Simulation summary

Calculations on P42/mnm SnO2(110) on Pm-3m SrTiO3(110) with r2SCAN+rVV10 yield an ideal work of separation (W_sep) of 1.05 J/m^2, a shortest nearest-neighbor distance across the interface of 2.03 Å and an interface dipole of 1.02 eV.